DFT results

[DFT-HSE06] rutile (TiO2), nickel replacing titanium (NiTi), net spin moment: 2 μB for charge +2, 1 μB for charge +1 (remark: the same atoms are lower as another defect; the spin is unsure; one charge is never the lowest (negative U); depends on the cell's size; such energies were too low in their lab check): vertical emission energy for radiative capture of an electron by the defect in charge state +2 = 1.95 eV
[transition-state theory on r²SCAN+rVV10] one N atom on free-standing monolayer 1H-WS2 with two S vacancies, one in each face and as close as they can be (remark: not checked against measurements; bonds of the sheet break open; only between two bound sites, not for getting free; leaving the opening costs more; rough, by a factor of ten or more; no tunnelling): log₁₀ of the rate in s⁻¹ of crossing the membrane's permeation barrier from the landing site (T = 25 °C) = 7.3, log₁₀ of the TST pre-exponential factor in s⁻¹ for through-sheet crossing from the landing site, 25 °C = 13.2, log₁₀ of the rate in s⁻¹ of crossing the membrane's permeation barrier from the landing site (T = 400 °C) = 10.5, log₁₀ of the TST pre-exponential factor in s⁻¹ for through-sheet crossing from the landing site, 400 °C = 13.1
[LAK on r²SCAN geometries] amorphous In-Ga-Zn oxide (In:Ga:Zn = 1:1:2), O atom (bonded to 2 Ga and 1 Zn; 2.82 Å from the defect) at an O vacancy holding one H (charge +1; as H on metal; the missing O was bonded to 2 Ga and 1 Zn; nearest metals Ga at 1.8 Å, Zn at 2.2 Å, Ga at 2.9 Å, Zn at 3.1 Å and Zn at 3.2 Å) (remark: such values missed their lab check; a learned potential made the glass; includes a lasting rearrangement of the glass): ¹⁷O QCC (C_Q) = 5.18 MHz
[optB88-vdW//rev-vdW-DF2] Al(C2H5)3 on Al/Sc-terminated Al3Sc(111) with preadsorbed acac (2.5 nm⁻²), 2.03 nm² cell, acac: acetylacetonate (remark: the same calculation in rev-vdW-DF2 missed its lab check on clean surfaces; the clean surface's cell may differ in width): weakening of adsorption relative to the clean surface (positive if weaker) = 0.07 eV
[rev-vdW-DF2] the reaction 2 ZrCp2Cl2(g) + 6 H2(g) + 2 SiH4(g) → ZrSi2(s) + ZrCl4(g) + 10 C2H4(g) (remark: this method missed its lab check, putting depositions too far uphill): E_elec(products) − E_elec(reactants) = 2.52 eV, ΔG_rxn (200 °C, each gas at 1 bar) = 1.53 eV, ΔG_rxn (300 °C, each gas at 1 bar) = 1.10 eV, ΔG_rxn (400 °C, each gas at 1 bar) = 0.69 eV
[r²SCAN+rVV10] 3-layer stack of α-In2Se3-type Ga2Se3 (fourfold side up) in AcBbA BaCcB CbAaC stacking, stacking sequence read from the bottom up, capital letters denote anions (remark: not checked against measurements; rough, as the gap is nearly or fully closed): change in average atomic-site electrostatic potential from layer 1 to layer 2 (numbered from the bottom up) = 699.8 mV, interlayer charge transfer (electrons moving from layer 1 up to layer 2) = 14.17 ×10¹² cm⁻², change in average atomic-site electrostatic potential from layer 2 to layer 3 (numbered from the bottom up) = 736.0 mV, interlayer charge transfer (electrons moving from layer 2 up to layer 3) = 13.77 ×10¹² cm⁻²
[one-shot HSE06 on r²SCAN+rVV10 orbitals and geometries] a free-standing (101) film of 6 cation layers cut from tetragonal (P42/nmc) ZrO2, indexed on a 3.6 × 3.6 × 5.2 Å cell, bare, doped with 1 La for Zr and 1 F for O per 45 Å² cell, dopants in the outermost cation layer (remark: not checked against measurements; the k-mesh can miss a band edge): ionisation energy at the face closer to the dopants = 7.46 eV, energy from the valence band maximum to the vacuum level at the far face = 7.89 eV, E_vac − E_CBM at the surface near the dopants = 2.00 eV, electron affinity (E_vac − EC), far face = 2.42 eV, calculated E_gap (counting any surface states) = 5.5 eV
[DFT-r2SCAN] PtAl2 (Fm-3m), Si on Pt's site, rich limits set by the pure elements or spontaneous vacancies, ignoring other compounds (remark: not checked against measurements): solution energy of Si under Pt-rich conditions, relative to bulk Si = 2.13 eV, solution energy of Si under Al-rich conditions, relative to bulk Si = -0.77 eV
[DD-r²SCAN] monoclinic HfO2 (P21/c), defect pair of an oxygen vacancy and an oxygen vacancy (VO–VO), O sites with 4 Hf ligands, mean bond length 2.20 Å, and 4 Hf ligands, mean bond length 2.20 Å, net spin moment 1 μB when the charge is -1 and 0 μB when it is -2 (remark: the spin is unsure; a lower electronic state was found; such values missed their lab check): reorganisation energy λ for q = -1, starting at the q = -2 equilibrium geometry = 0.65 eV, dimensionless Huang–Rhys coupling constant S for the defect relaxing in charge state -1 from its charge -2 geometry = 17, effective mode energy in charge state -1, one-dimensional -1/-2 configuration coordinate = 28 meV, reorganisation energy λ for q = -2, starting at the q = -1 equilibrium geometry = 0.62 eV, dimensionless Huang–Rhys coupling constant S for the defect relaxing in charge state -2 from its charge -1 geometry = 16, effective mode energy in charge state -2, one-dimensional -1/-2 configuration coordinate = 27 meV
[harmonic transition-state theory on RPBE//rev-vdW-DF2] SiH3CH3* → SiH2CH3* + H* on Si-terminated Mo3Si(110) with 8.9 Si/nm² preadsorbed, surface cell area 1.35 nm² (remark: the barrier may be too low, as DFT didn't follow the whole path; the reactant is unbound in this method, so this means little): log10 of the forward rate coefficient in s⁻¹ at 200 °C = 5.7, log10 of the forward rate coefficient in s⁻¹ at 300 °C = 6.7, log10 of the forward rate coefficient in s⁻¹ at 400 °C = 7.5
[r²SCAN+rVV10] OH-terminated monoclinic ZrO2(001) (7.5 bridging OH nm⁻²), band of the bend of OH bonded to two Zr (the 2nd highest in wavenumber of 3 such; 4 modes per cell) at the reacting site before the step O-H* + HfCl4 → O-HfCl3* + HCl, cell area 1.1 nm² (remark: such values missed their lab check in r2SCAN+rVV10): position of the band's lowest-lying mode in the harmonic approximation = 691 1/cm, harmonic wavenumber of the highest mode in the band = 703 1/cm
[HISS] a Si vacancy near the interface of Al2O3 on Si(001), 8.6 Å into the Si from interface 2, the lower (001) face of Si against Al2O3, at a site bonded to 4 Si, Fermi level at the VBM of Si, against Si (remark: one site in one model; a broken-symmetry spin state; not checked against measurements): formation energy of the 0 charge state = 4.61 eV
[DFT-r2SCAN] amorphous multicomponent oxide with In, Ga and Zn cations in a mole ratio of 1:3:6, Zn atom (bonded to 4 O; 3.82 Å from the defect) at an O vacancy with one H 4.2 Å away (charge -1; as H on metal; the missing O was bonded to 1 Ga and 3 Zn; the metals nearest to the vacant site are Zn at 1.4 Å, Zn at 1.4 Å, Zn at 1.6 Å, Zn at 3.4 Å and Zn at 3.4 Å) (remark: such values missed their lab check; a learned potential made the glass; metals trap two of the electrons, and in HSE06 such forms are almost never as stable as charge +1): zinc-67 quadrupolar coupling C_Q = -15.7 MHz, quadrupolar asymmetry parameter ηQ = 0.81
[optB88-vdW//rev-vdW-DF2] reaction Al(CH3CH(CH2)CH3)3Cl* + Cu* → Al(CH3CH(CH2)CH3)2Cl* + Cu(CH3CH(CH2)CH3)* on Al/Cu-terminated η2-CuAl(001) (axes b < c < a) (remark: this method puts whole depositions too far uphill): reaction energy with each species adsorbed separately = -0.76 eV
[DFT-HSE06] defect complex of an oxygen vacancy and an added nitrogen atom near the a-HfO2/a-In2O3 heterointerface, a-In2O3 side of interface 1, d = 6.5 Å (remark: one site in one model; the defect moves or rebonds away from this site; its depth differs with its charge): largest atomic Hirshfeld spin population, on N, charge state +4 = 0.56 μB
[DFT-r2SCAN] an O vacancy with added F near the interface of SiO2 on Si0.5Ge0.5(001) strained to Si, 0.3 Å into the Si0.5Ge0.5 from interface 1 (remark: one site in one model; not checked against measurements): Eb(F) at constant q = 0 (vs. free F atom, Eb > 0 means bound) = 4.46 eV, binding energy relative to an isolated F atom (positive if bound) with the Fermi level at the valence band maximum of Si0.5Ge0.5 = 4.68 eV, F removal energy referenced to the free atom at EF = (Ec + Ev)/2 of Si0.5Ge0.5 (positive if bound) = 4.53 eV, energy gain on capture of a neutral F atom from vacuum (Fermi level at the Si0.5Ge0.5 conduction-band minimum, positive if exothermic) = 4.73 eV
[rev-vdW-DF2] surface step CHC(O)CHCC* + O* → CCCHC(C)O* + OH* on the (100) face of rhodium: C-H bond length in the transition state (breaking bond) = 1.32 angstrom, dTS(H-O), forming bond = 1.28 angstrom, abs(ν_imag) at the TS, rigid slab = 1405 1/cm, q_ads(TS), net Bader charge = -1.33 e, change in forward activation energy on including zero-point energy = -0.12 eV
[HSE06 on r²SCAN geometries] AlP (F-43m) with a substitutional beryllium concentration of 1.5×10²¹ cm⁻³ (6.25% of the aluminum sublattice), periodic dopants in the neutral charge state, lattice vectors of the r2SCAN-relaxed undoped host, spin-orbit effects omitted (remark: this method missed its lab check): calculated Eg(doped) − Eg(undoped), taken between host-like band edges = -0.041 eV
[PBEsol on r²SCAN geometries] NbSi2 (P6222), interstitial antimony (Sb(i)) (remark: not checked against measurements; it pushes an atom of Si off its site): E_sol(Sb) vs. bulk Sb = 4.45 eV
[DFT-r2SCAN] TaN (Fm-3m), free-standing 1.09 nm thick (110) film, 7 atomic layers (remark: not checked against measurements; magnetic here, unlike the bulk, perhaps spuriously): per-atom excess energy E_exc vs. bulk (0 K) = 0.209 eV/atom, energy relative to bulk, normalised to the nominal surface area (T = 0 K) = 1.71 J m⁻²
[LAK on r²SCAN+rVV10 geometries] 2H-WS2:V (P63/mmc, [V] = 5.7×10²⁰ cm⁻³, 3.12% of W sites), layered bulk, periodic dopants (q = 0), undoped r2SCAN+rVV10 cell, w/o SOC (remark: the same calculation in HSE06 missed its lab check): hole effective mass from the plasma frequency = 0.766 mₑ, unscreened plasma energy ħω_p = 1.02 eV
[r²SCAN on HSE06 geometries] 4H-SiC (P63mc), interstitial gold (Au(i)), 4H polytype, charge +2, spin 1/2, about Cs symmetry, nucleus: C with 3 Si at 1.82 to 1.83 Å and 1 Au at 2.04 Å, 3.63 Å from the atom with the most spin (remark: in a test radical the isotropic part was over 25% off the all-electron value): isotropic ¹³C hyperfine coupling constant = 9.12 MHz, dipolar ¹³C hyperfine coupling constant T (A∥ = a_iso + 2T) = 9.72 MHz
[RPBE on rescaled r²SCAN geometries] Mo2C (Pbcn), Cl at a vacancy trap on the C sublattice (remark: not checked against measurements; the lowest interstitial has a host atom off its site, which may take a high barrier to reach; in the undisturbed crystal it would dissolve less, bind to vacancies more strongly and perhaps move faster): log10 of the vacancy-to-host-atom ratio at which half of the chlorine is trapped at 100 °C = -20.3, log10 of the vacancy-to-host-atom ratio at which half of the chlorine is trapped at 400 °C = -11.3, log10 of the vacancy-to-host-atom ratio at which half of the chlorine is trapped at 800 °C = -7.2
[collision-limit rate theory on ωB97M-V//ωB97X-D3(BJ)] the gas-phase protolysis ScBr2F + HF → ScBrF2 + HBr (remark: this method missed its lab check on rates; no saddle was found, and the real rate may be far lower): log10 of the upper-bound bimolecular rate constant in cm³/(molecule·s) at 100 °C (high-pressure limit) = -9.3, log10 of the upper-bound bimolecular rate constant in cm³/(molecule·s) at 200 °C (high-pressure limit) = -9.2, log10 of the upper-bound bimolecular rate constant in cm³/(molecule·s) at 300 °C (high-pressure limit) = -9.2, log10 of the upper-bound bimolecular rate constant in cm³/(molecule·s) at 400 °C (high-pressure limit) = -9.2
[PBEsol on HSE06 geometries] cubic diamond (C), defect pair of substitutional arsenic and a native carbon interstitial (As(C)–C(i)), charge 0, spin 1/2, about Cs symmetry, nucleus: C with 3 C at 1.33 to 1.40 Å, part of the defect and with the most spin (remark: its atoms moved far from the named sites): isotropic ¹³C hyperfine coupling constant = 48.6 MHz, dipolar ¹³C hyperfine coupling constant T (A∥ = a_iso + 2T) = 72.6 MHz, site spin magnetisation (Voronoi-cell integration) = 0.604 electrons
[ωB97M-V/SMD//B3LYP-D4] first transition state in the aqueous cleavage of the Ti-N bond of Ti(NH2)3-NHTi(NH2)3 (a cluster model of a nitrogen-rich nitride of Ti) by HO2⁻ (keeping its O-O bond), 3 further explicit waters, etchant at 1 mol/L, a path on which the metal first binds the new group; at this point: Ti-O forms and H transfer: Ti-N Wiberg bond order (bond to the leaving group) = 0.48, q_IAO(central Ti) = 1.30 e, IAO partial charge of the leaving nitrogen atom = -0.95 e
[r²SCAN ΔSCF] a-Ga-Zn-O (cation ratio Ga:Zn = 2:1), metal with a share of the trapped electrons at an O vacancy holding one H (charge -1; with two electrons trapped on metals) (remark: not checked against measurements; a learned potential made the glass; without the cell's charged background, about 0.2 eV higher per unit of positive charge; some sites may ionize in a larger cell; some sites include a lasting rearrangement of the glass): ΔEB(Ga 2p) relative to the Ga average in the defect-free film (mean of 40 sites where the atom is Ga) = -0.58 eV, Ga 2p BE shift vs. the defect-free film's Ga mean (lowest of 40 Ga sites) = -1.08 eV, highest gallium 2p binding-energy shift among the 40 sites occupied by gallium, with that element's mean in the defect-free film taken as zero = -0.19 eV, average Ga 2p BE shift for the 3 sites with 2 O and 1 H nearest neighbors (vs. the Ga mean in the defect-free film) = -0.38 eV, mean shift in Ga 2p core-electron binding energy (ΔCEBE) across the 32 sites whose first coordination shell is 3 O, measured from the Ga average in the defect-free film = -0.61 eV, average Ga 2p BE shift for the 3 sites with 3 O and 1 H nearest neighbors (vs. the Ga mean in the defect-free film) = -0.41 eV
[r²SCAN+rVV10] unsupported 6-cation-layer slab model of the rutile (P42/mnm) GeO2 (101) surface, 2×1 lateral cell, per face 1 × 3 O taken out and 1 × 2 N put in their place, per 46 Å² cell (remark: not checked against measurements): tensile surface stress along the 8.81 Å in-plane lattice vector (compression negative) = -2.83 N/m, surface stress perpendicular to the 8.81 Å cell edge (tensile positive) = 0.03 N/m, absolute off-diagonal component of the surface stress tensor, with one axis along the 8.81 Å cell edge = 0.73 N/m
[DFT-r2SCAN] α-Al2O3, defect pair of gallium replacing aluminum and interstitial hydrogen (Ga(Al)–H(i)), net spin moment: 0 μB for charge +1, 1 μB for charge 0, metastable defect configuration for charge 0 (remark: one charge is never the lowest (negative U); from an extrapolated curve; such barriers missed their lab check, and real ones can be far lower): electron capture barrier Eb (classical, CCD, initial charge state q = +1) = 0.06 eV, Marcus barrier for electron capture in charge state +1 = 0.07 eV
[HSE06 on r²SCAN geometries] Rh interstitial in hydrogenated amorphous silicon (a-Si:H, 10 at.% H), total charge +1, EF halfway between the band edges, sample mean over cells with the metal at each cell's lowest-energy site (remark: not checked against measurements; a learned potential made the glass; the glass settled further in some cells): incorporation energy relative to an isolated Rh atom = -6.02 eV
[HSE06 ΔSCF on r²SCAN+rVV10 geometries] hydroxylated wurtzite ZnO(0001), with 5.6 bridging OH per nm², Cl atom (in Cl2HSi; bonded to Si; Cl-Si 2.11 Å) of reacted SiHCl3 (split into Cl2HSi (on O) and Cl (on Zn)), coverage 0.92 per nm² (remark: not checked against measurements; the slab has an unscreened polarization field; other products may be lower): Cl 2p3/2 binding energy minus that of Cl bonded to Si in gaseous SiHCl3 = -3.25 eV
[DFT-HSE06] alpha-quartz SiO2 (P3221), defect pair of magnesium replacing silicon and magnesium replacing silicon (MgSi–MgSi), most favourable atomic arrangement for each defect charge (remark: depends on the cell's size; not checked against measurements): defect relaxation volume in charge state -1 at EF = E_VBM = 35.8 Å^3, defect relaxation volume in charge state -1 at EF = E_CBM = 19.0 Å^3